{"formula": "CoS", "sg": "P63mc", "xc": "r²SCAN linear response", "Weiss temperature from linear-response exchange parameters [K]": -711, "experiment": "CoS (P63/mmc): Curie-Weiss temperature = -645 K"}